{"formula": "In₂HfBr₂I₄", "sg": "C2/m", "xc": "HSE06 hybrid DFT", "calculated density [g/cc]": 4.947, "average nearest-neighbor distance ⟨dNN⟩ [Å]": 2.893, "a-axis lattice constant [Å]": 13.56, "lattice parameter b [Å]": 8.145, "unit cell dimension c [Å]": 8.155, "conventional unit cell angle β [deg]": 126.7}
{"formula": "C₁₁H₇N", "sg": "P2₁", "case": "under biaxial strain of +1.5% in the (001) plane", "xc": "r²SCAN+D3(BJ)", "a-axis lattice constant [Å]": 3.909, "lattice parameter b [Å]": 13.71, "unit cell dimension c [Å]": 7.244, "calculated density [g/cc]": 1.332, "average nearest-neighbor distance ⟨dNN⟩ [Å]": 1.141, "shortest H–neighbor distance in the first coordination shell [Å]": 1.082}
{"formula": "Tl₂NiSnTe₄", "sg": "I-42m", "xc": "PBEsol+DMFT", "maximum long-time d-shell magnetic moment in the paramagnetic phase [μB]": 0.718, "largest equal-time local magnetic moment of any d shell [μB]": 1.058, "quasiparticle mass enhancement 1/Z": 1.566}
{"formula": "Pd₆Cu", "sg": "R-3", "xc": "r2SCAN meta-GGA", "computed band gap Eg [eV]": 0.00}
{"formula": "TiWCo₉Cu", "sg": "R3m", "case": "+1.5% [1-100] uniaxial strain, lateral dimensions fixed", "xc": "DFT (PBEsol)", "DOS near EF (about ±0.4 eV) [states/eV per atom]": 1.097, "electron spin polarization in an energy window around EF [%]": -47.82, "maximum site-projected spin moment [μB]": 1.369, "strain energy per atom [meV atom⁻¹]": 2.985, "axial stress under uniaxial loading (tensile positive) [GPa]": 5.621}
{"formula": "Mo₂WIr₃AlGe₂", "sg": "Pm", "xc": "SevenNet-0 (machine-learned potential)", "remark": "without LO-TO splitting", "highest Γ-point phonon frequency [1/cm]": 377}
{"formula": "CsLiZrF₆", "sg": "P312", "case": "under biaxial strain of -3% in the (0001) plane", "xc": "PET-MAD-S 1.6 (machine-learned potential)", "strain energy per atom [meV atom⁻¹]": 5.418, "average in-plane normal stress (+ tensile, − compressive) [GPa]": -1.589}
{"formula": "C4H12CuN2O4", "sg": "P21/c", "case": "at 1 GPa", "xc": "optB86b-vdW+U", "magnetization M [μ_B/atom]": 0.04}